Computed values

Q: What does r²SCAN + Landauer transport give for hydrogen as an impurity at the asymmetrical 52.2° (3 -4 0)//(2 -11 10) boundary (Σ = 75) in RuAl with the CsCl structure (lowest arrangement found, 3.0 solute atoms per nm²) (remark: this method missed its lab check on pure metals' clean boundaries; a lower structure may exist)?
A: The excess specific resistance relative to the clean boundary is 0.105 fΩ m², the resistance-area product is 1.45 fΩ m², the electron reflection coefficient R (mean), (3 -4 0) side incidence is 66.2 %, the electron reflection coefficient R (mean), (2 -11 10) side incidence is 66.3 % and the area-normalized Landauer conductance is 0.4585 ×10¹⁵ S/m².

Q: What does a collision-limit estimate on r²SCAN-D4//PBE0-D3(BJ) give for the gas-phase reaction SnI3 → SnI2 + I (remark: not checked against measurements)?
A: The upper bound on log10(k∞/s⁻¹) at 200 °C is 3.6, the upper bound on log10(k∞/s⁻¹) at 300 °C is 5.8 and the upper bound on log10(k∞/s⁻¹) at 400 °C is 7.4.